Simulation summary

crystal; space group; case; functional; remark; result
ScNi5; P6/mmm; Al substituting for Ni (6-fold site), 6.67% Al; r²SCAN; doubtful; net μ_spin per cell 3.46 Bohr magnetons
Co4Ni3Ag; P2/m; neutral Ni vacancy (next to 8 Co and 4 Ni), 32-atom cell, from the pure elements; GGA-PBEsol; -; E_f 2.12 eV
trigonal lithium yttrium arsenide (Li3YAs2); P-3m1; (11-20) facet, 12.6 Å thick; vdW-DF3-opt2; -; conduction band minimum below the vacuum level 3.38 eV
tetragonal LiO2Cl; P42/ncm; -; PBEsol+D3(BJ); -; electron effective mass 0.95 m0
alpha-BaZrP2O8; C2/m; neutral O interstitial, 36-atom cell; HSE; -; largest displacement of a host atom 1.089 Å
Ca-Mg-Y compound CaMgY2; -; slab model of the (110) surface, thickness: approx. 8 Å, indexing: ordered cell, substitution: Ba for outermost Ca; HSE; -; DOS within ~0.2 eV of E_F 1.266 states/eV per atom
monoclinic Rb6Tl3As2P; C2; -; vdW-DF3-opt1; -; ΔH_mix relative to Rb2TlAs (Amm2) and Rb2TlP (Amm2) 0.325 meV/atom
rhombohedral InAl4P4As; R3m; (11-20) facet, 4.0 Å thick; HLE16; -; conduction band minimum below the vacuum level 4.29 eV
tetragonal Mg-Ir-Ag compound Mg3Ir2Ag; P4/mmm; (110) facet, 6.7 Å thick; optB88-vdW; -; DOS within ~0.2 eV of E_F 0.727 states/eV per atom
orthorhombic potassium silver vanadium sulfide (K2AgVS4); Fddd; (010) facet, 6.4 Å thick; HISS; doubtful: it includes the strain energy of another functional's geometry; γ_surf 0.18 J/m^2
rhombohedral Ag-Cu compound Ag6Cu; R-3; neutral Cu-on-Ag antisite, Cu-rich environment, 28 atoms per supercell; GGA-PBEsol; -; E_f 0.35 eV
tetragonal Ti2SiAs3; P-4m2; neutral As-on-Si antisite, 48-atom host supercell; HSE; -; DOS within ~0.4 eV of E_F 0.268 states/eV per atom